Computed values

| Formula | Space group | Case | Functional | Remark | Result | observed |
|---|---|---|---|---|---|---|
| orthorhombic NiCoZrHf (110) | Amm2, No. 38 | 5.0 Å slab | GGA-PBEsol | - | work function Φ 4.02 eV | - |
| Cu2HgSiS4 | Pmn21 | Mn substituting for Hg, 1 in 4 | PBEsol+DMFT | - | maximum long-time d-shell magnetic moment in the paramagnetic phase 4.796 μB; maximum instantaneous local moment of a d shell 4.818 μB | - |
| trigonal Zn3CuSc3Si2 | P31m, No. 157 | tin at the silicon position (Sn_Si), substitution level 1/6 | r²SCAN | - | density of electronic states g(E) within roughly 0.4 eV on either side of the Fermi level 0.292 states/eV per atom | - |
| orthorhombic CuPd2La2 (100) | Immm, No. 71 | 9.1 Å slab | HSE06 | - | density of electronic states g(E) within roughly 0.2 eV on either side of the Fermi level 0.652 states/eV per atom | - |
| LiAlTe2 | I-42d | Co substituting for Al, 1 in 10 | r2SCAN+rVV10 | - | net spin magnetization integrated over the cell 4 μB; largest local spin magnetic moment μ_spin 2.491 μB | - |
| tetragonal Bi4Ni (100) | P4/nbm, No. 125 | 6.5 Å slab | LDA | - | calculated band gap 0.00 eV | - |
| cubic CuBaSi (001) | P2_13, No. 198 | 9.8 Å slab | r²SCAN | - | mean NN distance 2.558 Å; distance between the top and bottom atomic planes of the slab 8.711 Å; shortest nearest-neighbor distance 2.241 Å | - |
| tetragonal CuBa2N2 | I4/mmm, No. 139 | - | r²SCAN | - | a-axis lattice constant 4.054 Å; c-axis lattice parameter 12.99 Å; crystal density 5.697 g/cc; mean NN distance 2.175 Å; shortest nearest-neighbor distance 1.788 Å | - |
| orthorhombic Sb2S3 | - | - | M06-2X | - | calculated band gap 4.00 eV | band gap = 1.7 eV (orthorhombic, 300 K) |
| ScPt5Zn4 | P4/mmm | (110) surface, 8.2 Å film | PET-OMat-S (machine-learned potential) | - | surface energy per unit area 1.30 J/m² | - |
| trigonal Al2La3Mg (11-20) | P-3m1, No. 164 | 8.0 Å slab | GGA-PBEsol | - | surface energy per unit area 0.98 J/m² | - |
| orthorhombic Sr2GeTe4 | Ama2, No. 40 | neutral vacant germanium site (Vac_Ge), 28 atoms/cell | TPSSh | - | calculated largest eigenvalue gap in the neighborhood of the Fermi level 0.907 eV; calculated HOMO-LUMO energy gap ΔEHL 0.907 eV | - |
| rhombohedral W3Nb4 (0001) | R-3m, No. 166 | 19.4 Å slab | WC | doubtful: it includes the strain energy of another functional's geometry | surface energy per unit area 3.51 J/m² | - |
| monoclinic HfGeN2O | Cm, No. 8 | silicon at the nitrogen position (Si_N) (next to 2 Ge and 1 Hf), substitution level 1/14 | GGA-PBEsol | doubtful: it relaxed to a cell whose proportions differ from the given one's by over 8% | net spin magnetization integrated over the cell 1 μB; largest local spin magnetic moment μ_spin 0.331 μB | - |
| monoclinic Al2GaP2Sb (010) | Cm, No. 8 | 8.0 Å slab | r2SCAN+SOC | - | ionisation energy 5.54 eV | - |
| orthorhombic Al6NiRu3 | Amm2, No. 38 | neutral vacant aluminum site (Vac_Al) (site 1 of 6), vs. pure elements, 30 atoms/cell | WC | doubtful: it includes the strain energy of another functional's geometry | formation energy E_f 3.62 eV | - |
| tetragonal SnPtRh2 | P4/mmm, No. 123 | neutral platinum-on-rhodium antisite (Pt_Rh), 32 atoms/cell | r²SCAN | - | avg. 1NN radial relaxation around the defect (+ outward, − inward) 0.013 Å; maximum change in position of a host atom 0.032 Å | - |
| 2H-TaS2 | - | rhodium at the tantalum position (Rh_Ta), substitution level 1/8 | HISS | doubtful: the cells may differ in a second way, such as a distortion that only some of them made, so their differences needn't come from the stated change | density of electronic states g(E) within roughly 0.4 eV on either side of the Fermi level 0.243 states/eV per atom | - |
| tetragonal CuAu2Sc3 (101) | P4/mmm, No. 123 | 9.4 Å slab | HSE06 | doubtful: it includes the strain energy of another functional's geometry | surface energy per unit area 1.65 J/m² | - |
| Ti3AlC | Pm-3m | Pb substituting for Al, 1 in 8 | r2SCAN+rVV10+SOC | - | density of electronic states g(E) within roughly 0.4 eV on either side of the Fermi level 0.674 states/eV per atom | - |
| NaScAs2O7 | C2 | neutral O vacancy (site 2 of 4), 33-atom cell, from the pure elements | r2SCAN+D3(BJ) | - | formation energy E_f 2.64 eV | - |
| AgCu3In | P-1 | neutral Cu-on-In antisite, 30-atom cell | optPBE-vdW | - | density of electronic states g(E) within roughly 0.4 eV on either side of the Fermi level 0.302 states/eV per atom | - |
| Sc2CoAl8 | P4/mmm | Nb substituting for Sc, 1 in 8 | optB86b-vdW | doubtful: it includes the strain energy of another functional's geometry | substitution energy 0.74 eV | - |
| monoclinic CuScMg2 | C2/m, No. 12 | - | SOGGA | - | density of electronic states g(E) within roughly 0.4 eV on either side of the Fermi level 0.681 states/eV per atom | - |
| tetragonal Cu4Ni2Sc (101) | I4/mmm, No. 139 | 7.4 Å slab | LDA | doubtful: it includes the strain energy of another functional's geometry | surface energy per unit area 2.20 J/m² | - |
| tetragonal SnCd2SiAs4 (100) | I-4, No. 82 | 6.0 Å slab | r²SCAN | - | ionisation energy 4.80 eV | - |
| tetragonal K2RbH2F (100) | I4/mmm, No. 139 | 7.9 Å slab | LDA | - | electron affinity (EA) 1.11 eV | - |
| rhombohedral GaCu2RuSc4 | R-3m, No. 166 | silicon at the gallium position (Si_Ga), substitution level 1/4 | r2SCAN+SOC | - | density of electronic states g(E) within roughly 0.4 eV on either side of the Fermi level 0.563 states/eV per atom | - |
| orthorhombic In2PAs (110) | Pmn2_1, No. 31 | 8.2 Å slab | optB86b-vdW | - | electron affinity (EA) 4.22 eV | - |
| tetragonal Cr2V5Ti | I4/mmm, No. 139 | - | HSE06 | - | calculated band gap 0.00 eV | - |
| Rb4Au2O | C2/m | (010) surface, 8.7 Å film | HISS+SOC | doubtful: it includes the strain energy of another functional's geometry | surface energy per unit area 0.16 J/m² | - |
| orthorhombic Nb2CN | Imm2, No. 44 | sulfur at the nitrogen position (S_N), 12.5% S doping | GGA-PBEsol | - | density of electronic states g(E) within roughly 0.4 eV on either side of the Fermi level 0.476 states/eV per atom | - |